cubic Pt(100) grown on tetragonal SrBr₂(001)
functional: r2SCAN+rVV10
remark: this method failed a lab check: work of separation
ideal work of separation: 0.94 J m⁻²

6H-SiC(0001) covered by Ti₂N
functional: r2SCAN with HSE06 band edges
remark: this method failed its lab check
φBn: 1.06 eV
φBp: 1.85 eV

Zn₀.₇₅Mg₀.₂₅Se₀.₇₅Te₀.₂₅/InP₀.₉₃₇₅Sb₀.₀₆₂₅ heterojunction, (110) orientation, at the in-plane lattice constant of InP₀.₉₃₇₅Sb₀.₀₆₂₅
functional: HSE06 + SOC
valence-band edge of Zn₀.₇₅Mg₀.₂₅Se₀.₇₅Te₀.₂₅ above that of InP₀.₉₃₇₅Sb₀.₀₆₂₅: -0.440 eV
calculated energy gap of Zn₀.₇₅Mg₀.₂₅Se₀.₇₅Te₀.₂₅: 2.018 eV
calculated energy gap of InP₀.₉₃₇₅Sb₀.₀₆₂₅: 1.106 eV

C_Si at the Y₃Si₅(0001)/Si(111) interface, 1.3 x 10^14 cm^-2
functional: HSE06
remark: another sort of site lies lower; an idealized interface; the same calculation in r2SCAN failed its lab check
energy on the substitutional site in the interior of Si relative to the main interface site: 0.06 eV
energy at the substitutional site in the third Si atomic layer relative to the main interface site: 0.00 eV
E_rel of the interface interstitial vs. the main interface site: 0.02 eV
E_rel (Si site, Y₃Si₅ interior, main interface site = 0): 0.79 eV

film of Re(0001) on Ta₃N₅(011)
functional: r2SCAN+rVV10
remark: this method failed its lab check
ideal work of separation: 2.31 J m⁻²
Wad (capped at 2γ_metal): 2.31 J m⁻²
wetting angle θ: 106 degrees

TiSi2 on N-terminated diamond(001)
functional: r2SCAN with HSE06 band edges
remark: this method failed its lab check
φBn: 3.12 eV
φBp: 2.18 eV

Co-for-Pt substitution at the PtSi/Si interface, PtSi(110) ∥ Si(111), 1.3 x 10^14 cm^-2
functional: HSE06
remark: an idealized interface; the same calculation in r2SCAN failed its lab check
segregation energy E_seg from the PtSi interior: 0.36 eV
ΔΦBn (doped − undoped): 0.07 eV

film of monoclinic Nb₂O₅(111) on SiO₂(110) (I-42d)
functional: r2SCAN+rVV10 with HSE06 band edges
valence-band edge of Nb₂O₅ above that of SiO₂: 0.98 eV

amorphous Al₂O₃/crystalline NbYN₂ interface, with 2 O/nm² at the interface
functional: r2SCAN with HSE06 band edges
remark: a learned potential made the glass; doubtful
φBp: 4.553 eV

amorphous ZrO₂/crystalline TiAlN₂ interface
functional: r²SCAN
remark: a learned potential made the glass
work function of the metal surface exposed by separating the interface: 2.204 eV
unrelaxed W_sep: 2.716 J m⁻²

Fm-3m Al(110) on Fd-3m MgAl2O4(110)
functional: r2SCAN+rVV10 with HSE06 band edges
remark: this method failed a lab check: a barrier's change between two metals on one substrate
φBn: 2.90 eV
φBp: 4.37 eV

R-3m NaHF2(11-20) on Fm-3m BaO(100)
functional: r2SCAN+rVV10
ideal work of separation: 0.40 J m⁻²
smallest cross-interface atomic separation: 2.33 Å
potential step due to the interface dipole: 0.05 eV

AlGaN₂(000-1) covered by Zn
functional: r²SCAN
interface energy per unit area: 1.51 J m⁻²

orthorhombic TaB(111) grown on hexagonal Zr(0001)
functional: r2SCAN+rVV10
ideal work of separation: 4.58 J m⁻²
smallest cross-interface atomic separation: 2.38 Å
contact potential difference (CPD): 0.10 eV

amorphous HfO₂/crystalline AgIr interface, with 2 O/nm² at the interface
functional: r2SCAN with HSE06 band edges
remark: a learned potential made the glass; doubtful
φBp: 2.767 eV

F-43m LuNiSb(100) on Cmce Ba2PdF6(100)
functional: r2SCAN+rVV10 with HSE06 band edges
valence-band edge of LuNiSb above that of Ba₂PdF₆: 2.95 eV
conduction-band edge of LuNiSb above that of Ba₂PdF₆: -0.73 eV

P-4m2 AlGaAs2(100) [zincblende (110)] on I-42d CuAlSe2(110)
functional: r2SCAN+rVV10
work of separation W_sep: 1.55 J m⁻²
min. cross-interface atomic distance: 2.33 Å
interface dipole barrier: -0.04 eV

Si(100) covered by ScB₂
functional: r²SCAN
interface energy per unit area: 1.61 J m⁻²

rhombohedral Bi₂Te₂S(0001) grown on tetragonal GdVO₄(100)
functional: r2SCAN+rVV10
ideal work of separation: 0.31 J m⁻²
smallest cross-interface atomic separation: 3.12 Å
potential step due to the interface dipole: -0.18 eV

cubic Nb₃Te(110) grown on cubic Dy₂O₃(110)
functional: r2SCAN+rVV10
smallest cross-interface atomic separation: 1.97 Å
potential step due to the interface dipole: 1.81 eV

cubic BeS(111)B grown on rhombohedral RbHoS₂(0001)
functional: r2SCAN+rVV10
ideal work of separation: 0.26 J m⁻²
smallest cross-interface atomic separation: 3.24 Å
potential step due to the interface dipole: 1.56 eV

film of Al(001) on TaB(111)
functional: r2SCAN+rVV10
ideal work of separation: 3.52 J m⁻²
Wad (capped at 2γ_metal): 2.39 J m⁻²
wetting angle θ: 0 degrees
interfacial distance: 1.70 Å

film of Cd(0001) on LaPO₄(010)
functional: r2SCAN+rVV10
interfacial distance: 2.41 Å

orthorhombic Co₂Si(100) grown on cubic CaF₂(111)
functional: r2SCAN+rVV10
smallest cross-interface atomic separation: 1.97 Å
potential step due to the interface dipole: 0.75 eV

cubic Ir(110) grown on cubic GaP(110)
functional: r2SCAN+rVV10
smallest cross-interface atomic separation: 2.20 Å
potential step due to the interface dipole: 0.42 eV

film of Pt(001) on Ti-terminated Ti₃AlC₂(0001)
functional: r2SCAN+rVV10
interfacial distance: 2.09 Å

InP(100) covered by MoAl₅
functional: r²SCAN
interface energy per unit area: 0.93 J m⁻²

interface between amorphous Be₂Y₂O₅ and single-layer MoS₂
functional: r²SCAN
remark: a learned potential made the glass; this method failed its lab check
density of the dielectric: 4.353 g/cm3
high-frequency dielectric constant of the insulator: 3.491

amorphous ZrO₂/Ag₃Si interface
functional: r²SCAN
remark: a learned potential made the glass; this method failed a lab check: effective work function on HfO₂
eWF: 4.080 eV

Td-MoTe₂–single-layer HfS₂ interface
functional: r2SCAN+rVV10 with HSE06 band edges
remark: this method failed a lab check: a barrier's change between two contacts, against spectra
φBn: 0.264 eV
φBp: 1.789 eV

Pb on amorphous HfO2
functional: r2SCAN with HSE06 band edges
remark: a learned potential made the glass; doubtful
φBp: 3.752 eV

film of Pt(111) on Al₂SiO₅(001)
functional: r2SCAN+rVV10
interfacial distance: 1.97 Å